Simulation summary

compound	symmetry	system	functional	remark	result
amorphous InGaZnO4	-	Zn atom (bonded to 4 O; 2.30 Å from the defect) at an O vacancy holding one H (charge -1; as H on metal; the missing O was bonded to 2 Ga and 1 Zn; nearest metals In at 2.0 Å, In at 2.1 Å, In at 2.4 Å, Ga at 2.8 Å and Ga at 3.5 Å)	LAK on r2SCAN geometries	such values missed their lab check; a learned potential made the glass; it may ionize in a larger cell; metals trap two of the electrons, and in HSE06 such forms are almost never as stable as charge +1	⁶⁷Zn quadrupolar coupling constant C_Q 17.5 MHz
reaction Ti(CH3CH(CH3)O)(NH2)* → Ti(CH3CH(CH3)O)(NH)* + H* on N/Ti-terminated TiN(100)	-	-	harmonic transition-state theory on optB88-vdW//rev-vdW-DF2	the same calculation in rev-vdW-DF2 missed its lab check on barriers; the barrier may be too low, as DFT didn't follow the whole path	log₁₀ of the forward rate constant kf (s⁻¹) at 200 °C 5.1; log₁₀ of the forward rate constant kf (s⁻¹) at 300 °C 6.5; log₁₀ of the forward rate constant kf (s⁻¹) at 400 °C 7.4; log10 of the reverse reaction rate per site in s⁻¹ at unit coverages and 300 °C 10.5
reaction chain-C6* → CCCCC* + C* on Si-terminated C54-TiSi2(111)	-	chain-C6: a chain of bare carbon atoms	optB88-vdW//rev-vdW-DF2	not checked against measurements; the surface itself rearranges	reaction energy relative to isolated adsorbed species, without coadsorbate interactions -0.34 eV
α-cristobalite SiO2(101) surface with 4.9 single silanol groups per nm²	-	Hf atom (in C7H11HfO2; bonded to 2 O and 5 C, and to O of the surface) of the adsorbed product of the step O-Hf(MeCp)2(OMe)* + H2O → O-Hf(MeCp)(OH)(OMe)* + MeCpH (earlier: Hf(MeCp)2Me(OMe) binds at O-H and loses Me as CH4), coverage 0.61 per nm²	HSE06 ΔSCF on r2SCAN+rVV10 geometries	its lab check passed, but had no case like this; its calibration, in a metal, may not carry over; the product may have lower forms; less sure for a transition metal in a compound	Hf 4f7/2 binding energy (referenced to the vacuum level of the adsorbate-free surface, calibrated to one measured line) 22.10 eV
NH2/NH-terminated β-Si3N4(0001) (6.0 NH2/nm², 6.0 NH/nm²)	-	etch step (*N)2(*NH)Zr(NH2) + HF(g) → (*N)2(*NH)ZrF + NH3(g) (HF replacing NH2; Zr in place of the reacting Si atom; the site also has a dative bond to *NH), 1.50 nm² cell	HSE06-D3(BJ)//r2SCAN+rVV10	r2SCAN+rVV10 missed its lab check on barriers; a barrierless path may exist; a higher saddle may lie on the way; the saddle covers only a later part of the step; the saddle may be that of another motion	activation energy Ea referenced to the path's starting point 0.25 eV; transition-state energy relative to the separated reactants -1.57 eV; overall energy barrier (largest increase from any state to a subsequent one, including desorption) 0.48 eV
F loss from Ta(NH2)F4* to give Ta(NH2)F3* and F* on the N-terminated (10-11) facet of epsilon-TaN	-	-	harmonic transition-state theory on r2SCAN+rVV10//rev-vdW-DF2	the same calculation in rev-vdW-DF2 missed its lab check on barriers	log₁₀ of the forward rate constant kf (s⁻¹) at 200 °C 9.6; log₁₀ of the forward rate constant kf (s⁻¹) at 300 °C 10.2; log₁₀ of the forward rate constant kf (s⁻¹) at 400 °C 10.6; log10 of the reverse reaction rate per site in s⁻¹ at unit coverages and 300 °C 0.8
gas-phase dissociative ionization e⁻ + CH2SiMe3 → CH3Si(CH2)CH3 + CH3⁺ + 2 e⁻	-	parent molecule: trimethylsilylmethyl radical	CCSD(T)//ωB97X-D3(BJ)	not checked against measurements	thermodynamic threshold energy at 0 K 12.07 eV
In2O3 (Ia-3) doped on In sites at an atomic ratio Si/(Si + In) = 6.25% (1.9×10²¹ cm⁻³)	-	periodic array of neutral dopants, site beside 6 O, at the undoped r2SCAN lattice, site symmetry -3, no spin-orbit coupling	TASK on r2SCAN geometries	not checked against measurements; another form is close in energy, and other methods may prefer it	shift on doping of the fourth-lowest level into which the valence band edge splits 0.113 eV; spectral weight of the fourth-lowest level into which the valence band edge splits 22 %
gas-phase dissociation AcOnBu → CH3CH2CH2CH2OCO + CH3	-	parent molecule: butyl acetate	B2GP-PLYP-D3(BJ)//ωB97X-D3(BJ)	not checked against measurements	0 K bond dissociation energy 3.90 eV
4H-silicon carbide	-	substitutional Bi on the C site, 4H polytype, hexagonal (h) C site, charge +1, no free-carrier scattering, 1e20 defects/cm³, averaged over directions	r2SCAN + T-matrix and Boltzmann transport	this method missed its lab check on dopants that give free carriers	lattice thermal conductivity κL at 300 K in the mass-only approximation for defect scattering 129 W/(m·K)
aqueous cleavage of the Si-H bond of Si(OSiH3)3-H (a cluster model of silicon's native oxide) by water (helped by HF)	-	3 further explicit waters, etchant at 1 mol/L, associative path	ωB97M-V/SMD//B3LYP-D4	this method missed its lab check	ΔG‡ component at 25 °C from the electronic energy in vacuum 85.5 kJ/mol; contribution of implicit solvation to the free energy of activation at 25 °C -36.5 kJ/mol; zero-point correction to the Gibbs free energy barrier at 25 °C 2.6 kJ/mol; ΔH‡_thermal (25 °C, excl. ZPE) -4.1 kJ/mol; entropic contribution (−TΔS‡) to the Gibbs free energy of activation at 25 °C 67.2 kJ/mol
amorphous In-Ga-Zn oxide (In:Ga:Zn = 3:1:2)	-	O atom (bonded to 1 In and 3 Zn; 2.90 Å from the defect) at interstitial H (charge -1; as H on metal; nearest metals In at 1.8 Å, Ga at 2.2 Å, Zn at 2.3 Å, In at 3.1 Å and In at 3.3 Å)	r2SCAN meta-GGA	such values missed their lab check; a learned potential made the glass; usually not the lowest form at this charge	¹⁷O quadrupolar coupling constant C_Q -2.68 MHz; EFG asymmetry parameter η 0.41
SrAu5	P6/mmm	-	r2SCAN + spin-orbit coupling + Boltzmann transport	the same calculation in r2SCAN missed its lab check	ρa(373 K), phonon-limited 37.5 micro-ohm cm; phonon-limited electrical resistivity along c at 373 K 13.7 micro-ohm cm; orientationally averaged phonon-limited resistivity at 373 K 23.8 micro-ohm cm
oxygen vacancy in a TiN(001)/a-HfO2/TiN(001) electrode stack	-	7.2 Å from the electrode's outer plane at interface 2, in the amorphous HfO2, at a site bonded to 3 Hf, 8.6×10¹³ per cm²	HSE06 hybrid DFT	one site in one model; only metastable here; includes a wider rearrangement of the stack; not checked against measurements	defect formation energy at the electrode Fermi level, referenced to O2 molecules 6.04 eV; scavenging energy for moving this site's O to an interstitial site inside the electrode (negative = favourable) 7.70 eV; O scavenging energy, site to pre-existing electrode N vacancy (negative if favorable) 2.02 eV; energy to move O from this site to the nearer interface (negative if favorable) 1.57 eV
carbon (C)	Fd-3m	nitrogen–vacancy centre, charge -1, spin 1, about C3v symmetry, nucleus: C with 4 C at 1.49 to 1.55 Å, 1.49 Å from the atom with the most spin, mean of 3 alike	DD-PBE0 on HSE06 geometries	-	¹³C isotropic hyperfine parameter a_iso -9.35 MHz; ¹³C anisotropic hyperfine parameter b (A∥ = a + 2b) 0.66 MHz; site spin magnetisation (Voronoi-cell integration) -0.006 electrons
reaction SiH2Cl* → SiHCl* + H* on Si-terminated ZrSi2(021) (axes c < a < b)	-	-	RPBE//rev-vdW-DF2	-	energy barrier for the surface reaction from the adsorbed initial state 0.64 eV
the Σ5 (210)[001] symmetric tilt grain boundary in CsCl-type IrAl	-	-	PBEsol + Landauer transport	the same calculation in r2SCAN missed its lab check on pure metals' clean boundaries	ASR (area-specific resistance) 8.42 fΩ m²; mean electron reflectivity 73.5 %; specific Landauer conductance (per unit area) 0.08725 ×10¹⁵ S/m²
gas-phase ion-pair formation e⁻ + Mo(NtBu)2H2 → Mo(NtBu)2H⁺ + H⁻ + e⁻	-	-	PBE0-D3(BJ)//ωB97X-D3(BJ)	not checked against measurements	thermodynamic threshold energy at 0 K 8.87 eV
Si44N62H26 supercell representing amorphous SiN:H with 20 at% H	-	reaction Si-H + NH3 → Si-NH2 + H2 of one molecule with one Si-H bond, at one 1.49 Å bond picked for a low product, with the attacked Si bonded to 1 H and 3 N, and the leaving H to 1 Si, at the transition state	r2SCAN+rVV10	the glass is a bond-switching model	imag. freq. (rest of host fixed) 1249 cm⁻¹; Si(attacked)–H(leaving) distance 1.80 Å; Si(attacked)–N(molecule) distance 1.90 Å; separation of the migrating hydrogen from the molecule-derived nitrogen 1.32 Å; separation between the leaving and transferred hydrogen atoms 0.98 Å
gas-phase reaction AlH2(hmds) → AlH + SiMe3(NHSiMe3)	-	hmds: bis(trimethylsilyl)amido	ωB97M-V//PBE0-D3(BJ)	not checked against measurements	Δ‡H at 298 K (one step) 297.5 kJ/mol; GTS − G_reactants at 298 K and 1 bar, single step 296 kJ/mol; GTS − G_reactants at 500 K and 1 bar, single step 295 kJ/mol; GTS − G_reactants at 700 K and 1 bar, single step 295 kJ/mol
H located at the Σ5 (001) twist grain boundary of fcc Ir	-	one solute atom per 0.74 nm²	r2SCAN meta-GGA	not checked against measurements	surface segregation energy from an interstitial site in bulk Ir, solute at its most stable site on either fracture surface (negative if bound) -1.82 eV
Y4Co3Ga16	P4/mmm	r2SCAN structure	PBEsol + Boltzmann transport with a constant mean free path	the same calculation in r2SCAN missed its lab check; so anisotropic that a polycrystal's value can lie far from the mean	nH(295 K) from the magnitude of the mean Hall coefficient 0.667 ×10²² cm⁻³; carrier Hall mobility normalised to a mean free path of 1 nm at 295 K 2.46 cm2/V·s
amorphous In-Ga-Zn oxide (In:Ga:Zn = 1:2:1)	-	In atom (bonded to 5 O at 2.07 to 2.19 Å), defect-free, quenched sample 2	r2SCAN meta-GGA	such values missed their lab check, which had only other elements; a learned potential made the glass	¹¹⁵In NMR quadrupolar coupling parameter C_Q -219 MHz; EFG asymmetry parameter η 0.70
Si–Sn pair (neutral atoms, isolated)	-	lowest electronic state found, relative to the separate atoms	scalar-relativistic r2SCAN	not checked against measurements	interaction potential at an internuclear distance of 1.3 Å 30.80 eV; interaction potential at an internuclear distance of 1.4 Å 20.15 eV; interaction potential at an internuclear distance of 1.5 Å 12.81 eV; interaction potential at an internuclear distance of 1.6 Å 7.706 eV; interaction potential at an internuclear distance of 1.8 Å 1.773 eV; interaction potential at an internuclear distance of 2 Å -1.090 eV
gas-phase reaction SeBr2 + NH3 → SeBr(NH2) + HBr	-	-	PBE0-D3(BJ)	not checked against measurements; the saddle lies below the separated products; the barrier from the reactants' complex may be much higher	enthalpy of activation, ΔH‡, at T = 298 K for a single step, with separated reactants as the zero of enthalpy 19.3 kJ/mol; activation entropy at 298 K and 1 bar for a single step, relative to separated reactants -151 J/(mol K)
CoCp2 adsorbed on Ru(0001), with a full layer of H in fcc hollows	-	coverage 0.99 per nm², intact	rev-vdW-DF2	not checked against measurements	Ead (negative values indicate attraction to the surface) -1.15 eV
gaseous PH⁻	-	doublet, anion of: phosphorus monohydride	ωB97X-D3(BJ)	-	P–H separation 1.437 Å
SiHF2_ads → SiHF_ads + F_ads on silicon-terminated Mo3Si(110)	-	-	rev-vdW-DF2	not checked against measurements	reaction energy relative to isolated adsorbed species, without coadsorbate interactions 0.25 eV
WBe12	I4/mmm	r2SCAN structure	LAK + Boltzmann transport with a constant relaxation time	the same calculation in r2SCAN missed its lab check on Hall coefficients for a constant mean free path; a component's sign depends on the scattering that is assumed	ordinary Hall coefficient for B ∥ a and ωcτ ≪ 1 at 295 K (RH < 0 for electrons) 2.82 ×10⁻¹⁰ m³/C; normal Hall coefficient at 295 K in a weak magnetic field parallel to c (negative for n-type conduction) 10.8 ×10⁻¹⁰ m³/C; low-field ordinary Hall constant at 295 K, averaged over field directions (positive if hole-like) 5.47 ×10⁻¹⁰ m³/C
bare NiSi(010), in the setting Pnma, whose b is the shortest axis	-	surface Ni atom (bonded to 4 Si, and to O of the adsorbate; level with the adsorbate-free surface's top heavy atom) beside reacted O3 (split into O (on Si) and 2 × O (on Ni and Si)), coverage 0.89 per nm²	r2SCAN on r2SCAN+rVV10 geometries	the thin slab distorts; the surface is metastable, as it has a lower form; other products may be lower	Ni Bader charge (ground state) -0.31 e; net Bader charge of the core-ionized nickel atom, core-hole charge included 0.08 e
bare silicon (001) surface with a 2×1 reconstruction	-	band of the umbrella of GeH3 bonded to Ge (one mode per cell) at the reacting site after the step GeH4(g) → GeH3* + H* (at neighbouring atoms of two dimers in one row (bare Si and bare Ge)), 2.4 nm² cell	r2SCAN+rVV10	not checked against measurements; this method's intensities are noisy on Si and Ge, and weak ones by twofold or more; the product may have lower forms	IR intensity per cell with the field normal to the surface 130 km/mol
reaction Rh(acac)(cod)* + O* → Rh(cyclo[CCH2CH2CHCHCH2CH2CH])(acac)* + OH* on Rh(211)	-	acac: acetylacetonate, cod: 1,5-cyclooctadiene	harmonic transition-state theory on r2SCAN+rVV10//rev-vdW-DF2	the same calculation in rev-vdW-DF2 missed its lab check on barriers; the slab's lower magnetic state isn't used	log10 of the forward rate constant in s⁻¹ at 200 °C, per site at unit coverages 2.1; log10 of the forward rate constant in s⁻¹ at 300 °C, per site at unit coverages 4.1; log10 of the forward rate constant in s⁻¹ at 400 °C, per site at unit coverages 5.5; log10 of the reverse reaction rate per site in s⁻¹ at unit coverages and 300 °C -8.2